Simulation summary

amorphous HfO2 on amorphous SiO2, Si atom (bonded to 4 O at 1.58 to 1.77 Å; 2.4 Å from the defect's centre; 5.3 Å into the amorphous SiO2 from the other interface) at interstitial H (charge +1; 5.7 Å into the amorphous SiO2 from the interface) in a stack | HSE06 ΔSCF (remark: atoms' shifts narrowly missed their lab check; one small model of the interface; the frozen core made Si's shifts 12% too large in test molecules) | Si 2p chemical shift from the average binding energy in the bulk-like region of the amorphous SiO2 in the absence of the defect 1.72 eV
SiO2/Si(001) stack compressed biaxially by 1.5%, Si atom (bonded to 1 H at 1.60 Å and 3 Si at 2.32 to 2.33 Å; bonded to the added H; 8.7 Å into the Si from the other interface) at interstitial H (charge +1; 8.1 Å into the Si from the interface) in a stack | HSE06 ΔSCF (remark: atoms' shifts narrowly missed their lab check; one small model of the interface; the frozen core made Si's shifts 12% too large in test molecules) | Si 2p core-level shift relative to the mean binding energy inside defect-free Si 1.15 eV
nitrided SiO2 on 4H-SiC(11-20), Si atom (bonded to 1 O at 1.64 Å, 2 N at 1.76 to 1.77 Å and 1 C at 1.85 Å; 3.5 Å from the defect's centre; 0.8 Å into the 4H-SiC from the interface) at interstitial H (charge -1; 3.8 Å into the 4H-SiC from the interface) in a stack | HSE06 ΔSCF (remark: atoms' shifts narrowly missed their lab check; one small model of the interface; the frozen core made Si's shifts 12% too large in test molecules) | EB(Si 2p) − ⟨EB⟩(Si 2p inside defect-free 4H-SiC) 0.68 eV
SiO2 with an underlying Si3N4 layer, Si atom (bonded to 1 O at 1.62 Å and 3 N at 1.75 to 1.77 Å; 3.6 Å from the defect's centre; 1.6 Å into the amorphous Si3N4 from the interface) at an N vacancy with added Cl (charge 0; 1.9 Å into the amorphous SiO2 from the interface) in a stack | HSE06 ΔSCF (remark: atoms' shifts narrowly missed their lab check; one small model of the interface; atoms move off their sites; the frozen core made Si's shifts 12% too large in test molecules) | Si 2p chemical shift from the average binding energy in the bulk-like region of the amorphous Si3N4 in the absence of the defect 0.88 eV
Si3N4-on-silicon system with (001) substrate orientation, Si atom (bonded to 4 N at 1.72 to 1.78 Å; 2.7 Å from the defect's centre; 3.8 Å into the amorphous Si3N4 from the interface) at an N vacancy (charge +1; 1.6 Å into the amorphous Si3N4 from the interface) in a stack | PBEsol ΔSCF on HSE06 geometries (remark: atoms' shifts narrowly missed their lab check; one small model of the interface; the frozen core made Si's shifts 12% too large in test molecules; includes this model's interface dipole) | Si 2p core-level shift relative to the mean binding energy inside defect-free Si 2.72 eV | initial-state term of the Si 2p XPS chemical shift, measured from the mean peak position within the Si layer of the defect-free model 1.50 eV | final-state shift ΔEFS(Si 2p) from the mean line inside defect-free Si 1.22 eV
HfO2/SiO2 on Si0.75Ge0.25(001) pseudomorphically strained to Si, Si atom (bonded to 1 O at 1.64 Å, 1 S at 2.03 Å and 2 Ge at 2.43 to 2.44 Å; bonded to the added S; at the Si0.75Ge0.25/SiO2 interface at the channel's lower face) at a Si dangling bond (backed by two Ge and one O) with added S (charge -1; 0.9 Å into the amorphous SiO2 from the Si0.75Ge0.25/SiO2 interface at the channel's lower face) in a stack | PBEsol ΔSCF on HSE06 geometries (remark: atoms' shifts narrowly missed their lab check; one small model of the interface; the alloy is an ordered stand-in; the frozen core made Si's shifts 12% too large in test molecules) | EB(Si 2p) − ⟨EB⟩(Si 2p inside defect-free Si0.75Ge0.25) 0.65 eV | initial-state contribution to the Si 2p core-level shift relative to the mean line position inside defect-free Si0.75Ge0.25 0.21 eV | screening contribution to the Si 2p core-level shift, referenced to the average inside the Si0.75Ge0.25 without the defect 0.44 eV
Si3N4 on polar GaN surfaces, Si atom (bonded to 4 N at 1.72 to 1.82 Å; 3.0 Å from the defect's centre; 4.1 Å into the amorphous Si3N4 from the interface at the Ga face (0001) of GaN) at an N vacancy (charge +3; 5.1 Å into the amorphous Si3N4 from the interface at the Ga face (0001) of GaN) in a stack | HSE06 ΔSCF (remark: atoms' shifts narrowly missed their lab check; one small model of the interface; includes a wider rearrangement of the stack; a lower structure may be missing; the frozen core made Si's shifts 12% too large in test molecules) | Si 2p chemical shift from the average binding energy in the bulk-like region of the amorphous Si3N4 in the absence of the defect 1.34 eV
Hf0.5Zr0.5O2/SiO2 (IL)/Si(001), Si atom (bonded to 3 O at 1.62 to 1.65 Å and 1 Si at 2.42 Å; 1.6 Å from the defect's centre; 2.6 Å into the amorphous SiO2 from the Si/SiO2 interface at the channel's lower face) at an O vacancy (charge 0; 2.3 Å into the amorphous SiO2 from the SiO2/Hf0.5Zr0.5O2 interface nearest the channel's lower face) in a stack | PBEsol ΔSCF on HSE06 geometries (remark: atoms' shifts narrowly missed their lab check; one small model of the interface; includes a wider rearrangement of the stack; the frozen core made Si's shifts 12% too large in test molecules) | defect-induced shift in the Si 2p binding energy of the same atom -0.87 eV | Si 2p initial-state shift referenced to the same atom without the defect -0.44 eV | final-state component of the Si 2p CLS vs. the same atom in the defect-free cell -0.43 eV
HfO2/SiO2 (IL)/Si(110), Si atom (bonded to 4 O at 1.58 to 1.68 Å; 2.8 Å from the defect's centre; 1.5 Å into the amorphous SiO2 from the SiO2/HfO2 interface nearest the channel's upper face) at an O vacancy (charge +2; 0.6 Å into the amorphous SiO2 from the SiO2/HfO2 interface nearest the channel's upper face) in a stack | r2SCAN ΔSCF on HSE06 geometries (remark: atoms' shifts narrowly missed their lab check; one small model of the interface; includes a wider rearrangement of the stack; the frozen core made Si's shifts 12% too large in test molecules) | defect-induced shift in the Si 2p binding energy of the same atom 1.12 eV
wurtzite AlN [P63mc], Si on Al's site next to Y on Al's site, charge +1, atom: Si with 4 N at 1.73 to 1.79 Å, part of the defect | HSE06 ΔSCF on r2SCAN geometries (remark: such values missed their lab check; the frozen core may make Si's shifts 10 to 20% too large) | Si 2p BE shift referenced to the silicon-on-aluminum defect with charge +1 -0.14 eV
4H-silicon carbide, pair made of a Cl substitutional on C and an As substitutional on Si (Cl_C–As_Si), 4H polytype, charge 0, on the Si site with 4 C at 1.89 to 1.90 Å and the C site with 4 Si at 1.88 to 1.90 Å, atom: Si with 3 C at 1.85 Å and 3 Si at 2.48 to 2.50 Å, 2.6 Å from the defect | HSE06 ΔSCF on r2SCAN geometries (remark: such values missed their lab check; the frozen core may make Si's shifts 10 to 20% too large) | Si 2p core-level shift relative to the same site in the perfect crystal -1.19 eV | Si 2p core-level binding energy shift relative to the average over Si sites in the perfect crystal -1.21 eV
Si4O5N2-on-silicon system with (001) substrate orientation, Si atom (bonded to 1 O at 1.65 Å, 2 N at 1.75 to 1.80 Å and 1 Si at 2.48 Å; 1.4 Å from the defect's centre; 3.8 Å into the amorphous Si4O5N2 from the interface) at an O vacancy (charge 0; 4.2 Å into the amorphous Si4O5N2 from the interface) in a stack | r2SCAN ΔSCF on HSE06 geometries (remark: atoms' shifts narrowly missed their lab check; one small model of the interface; the frozen core made Si's shifts 12% too large in test molecules; includes this model's interface dipole) | Si 2p core-level shift relative to the mean binding energy inside defect-free Si 3.23 eV
diamond cubic Si [Fd-3m], Pt on Si's site next to interstitial Na, charge -1, atom: Si with 3 Si at 2.28 to 2.48 Å, 1 Pt at 2.36 Å and 1 Na at 2.54 Å, 2.4 Å from the defect | PBEsol ΔSCF on r2SCAN geometries (remark: such values missed their lab check; the ground state's spin is unsure; one k-point can split like atoms by about 0.3 eV; the frozen core may make Si's shifts 10 to 20% too large) | Si 2p BE shift vs. pristine crystal -0.49 eV
model 2 of an amorphous SiO2 film on amorphous InGaZnO4, Si atom (bonded to 3 O at 1.60 to 1.63 Å and 1 N at 1.74 Å; bonded to the added N; 3.3 Å into the amorphous SiO2 from the interface) at an O vacancy with added N (charge +1; 1.6 Å into the amorphous SiO2 from the interface) in a stack | PBEsol ΔSCF on HSE06 geometries (remark: atoms' shifts narrowly missed their lab check; one small model of the interface; the frozen core made Si's shifts 12% too large in test molecules) | Si 2p chemical shift from the average binding energy in the bulk-like region of the amorphous SiO2 in the absence of the defect -0.07 eV | initial-state contribution to the Si 2p core-level shift relative to the mean line position inside defect-free amorphous SiO2 0.29 eV | core-hole relaxation contribution to the Si 2p chemical shift vs. the defect-free a-SiO2 interior average -0.36 eV
cubic yttrium oxide, pair made of a Si substitutional on Y and a N substitutional on O (Si_Y–N_O), charge 0, on the Y site with 6 O at 2.25 to 2.33 Å, atom: Si with 3 O at 1.72 to 1.73 Å and 1 N at 1.74 Å, part of the defect | HSE06 ΔSCF on r2SCAN geometries (remark: such values missed their lab check; the frozen core may make Si's shifts 10 to 20% too large) | Si 2p BE shift referenced to the silicon-on-yttrium defect with charge +1 -0.99 eV
zinc-blende SiGe, Pd substitutional on Si (Pd_Si), an ordered alloy, charge -2, atom: Si with 4 Ge at 2.35 to 2.41 Å, 4.0 Å from the defect | r2SCAN ΔSCF (remark: such values missed their lab check; the ground state's spin is unsure; one k-point can split like atoms by about 0.3 eV; the frozen core may make Si's shifts 10 to 20% too large) | Si 2p BE shift vs. pristine crystal -0.70 eV | initial-state Si 2p binding-energy shift with respect to the pristine crystal -0.68 eV | core-hole screening component of the silicon 2p XPS chemical shift vs. the defect-free crystal -0.02 eV
fully strained Si0.5Ge0.5 on Si(001), Si atom (bonded to 2 Si at 2.35 to 2.59 Å and 2 Ge at 2.38 to 2.49 Å; 2.1 Å from the defect's centre; 3.5 Å into the Si0.5Ge0.5 from the interface) at a Ge vacancy (charge -2; 2.1 Å into the Si0.5Ge0.5 from the interface) in a stack | HSE06 ΔSCF (remark: atoms' shifts narrowly missed their lab check; one small model of the interface; the frozen core made Si's shifts 12% too large in test molecules) | defect-induced shift in the Si 2p binding energy of the same atom -0.71 eV
bixbyite In2O3 [Ia-3], Ga on In's site next to Si on In's site, charge +1, on the In site with 6 O at 2.13 to 2.23 Å, atom: Si with 4 O at 1.67 to 1.70 Å, part of the defect | HSE06 ΔSCF on r2SCAN geometries (remark: such values missed their lab check; the frozen core may make Si's shifts 10 to 20% too large) | Si 2p BE shift referenced to the silicon-on-indium defect with charge +1 -0.54 eV
Si0.75Ge0.25(110)/SiO2 heterostructure with the Si0.75Ge0.25 epitaxially strained to Si, Si atom (bonded to 1 O at 1.87 Å and 3 Si at 2.34 to 2.38 Å; 2.5 Å from the defect's centre; 0.8 Å into the Si0.75Ge0.25 from the interface) at interstitial H (charge +1; 1.2 Å into the amorphous SiO2 from the interface) in a stack | PBEsol ΔSCF on HSE06 geometries (remark: atoms' shifts narrowly missed their lab check; one small model of the interface; the frozen core made Si's shifts 12% too large in test molecules) | defect-induced shift in the Si 2p binding energy of the same atom 0.62 eV | Si 2p initial-state shift referenced to the same atom without the defect 0.89 eV | final-state component of the Si 2p CLS vs. the same atom in the defect-free cell -0.27 eV
β-silicon nitride, Ir in an interstitial position (Ir_i), charge +3, atom: Si with 4 N at 1.69 to 1.80 Å, 2.8 Å from the defect | r2SCAN ΔSCF (remark: such values missed their lab check; the frozen core may make Si's shifts 10 to 20% too large) | Si 2p BE shift vs. pristine crystal 1.80 eV | initial-state Si 2p binding-energy shift with respect to the pristine crystal 1.91 eV | core-hole screening component of the silicon 2p XPS chemical shift vs. the defect-free crystal -0.11 eV
amorphous SiO2 between Pt(111) electrodes, Si atom (bonded to 4 O at 1.61 to 1.62 Å; 4.3 Å into the amorphous SiO2 from the electrode's outer plane) in a stack | PBEsol ΔSCF on r2SCAN geometries (remark: atoms' shifts narrowly missed their lab check; one small model of the interface; the stack has a lower, rebuilt form; the shift's zero is unsure by a few tenths of an eV; the frozen core made Si's shifts 12% too large in test molecules) | Si 2p binding energy shift relative to the average in amorphous SiO2 at 3 to 5.5 Å from the metal 0.33 eV | initial-state Si 2p binding-energy shift, referenced to the average in the a-SiO2 at 3–5.5 Å from the metal 0.25 eV | final-state contribution to the Si 2p core-level shift relative to the mean line in amorphous SiO2 3 to 5.5 Å from the metal 0.08 eV
SiO2 on Si0.5Ge0.5(001) strained to Si, Si atom (bonded to 1 O at 1.68 Å, 1 Ge at 2.41 Å and 2 Si at 2.41 to 2.58 Å; 1.4 Å from the defect's centre; 0.4 Å into the Si0.5Ge0.5 from the interface) at an O vacancy (charge 0; 0.7 Å into the amorphous SiO2 from the interface) in a stack | HSE06 ΔSCF (remark: atoms' shifts narrowly missed their lab check; one small model of the interface; the alloy is an ordered stand-in; the frozen core made Si's shifts 12% too large in test molecules) | defect-induced shift in the Si 2p binding energy of the same atom -0.45 eV
SiO2 on polar GaN surfaces, Si atom (bonded to 3 O at 1.58 to 1.60 Å and 1 F at 1.68 Å; bonded to the added F; 2.0 Å into the amorphous SiO2 from the interface at the Ga face (0001) of GaN) at an O vacancy with added F (charge 0; spin moment 1 μB; 1.0 Å into the amorphous SiO2 from the interface at the Ga face (0001) of GaN) in a stack | r2SCAN ΔSCF on HSE06 geometries (remark: atoms' shifts narrowly missed their lab check; one small model of the interface; the mean of any spin-split line; the frozen core made Si's shifts 12% too large in test molecules) | defect-induced shift in the Si 2p binding energy of the same atom 0.92 eV
corundum (alumina), pair made of a Si substitutional on Al and a Ca substitutional on Al (Si_Al–Ca_Al), charge 0, atom: Si with 6 O at 1.81 to 1.83 Å, part of the defect | PBEsol ΔSCF on r2SCAN geometries (remark: such values missed their lab check; the frozen core may make Si's shifts 10 to 20% too large) | Si 2p BE shift referenced to the silicon-on-aluminum defect with charge +1 -0.57 eV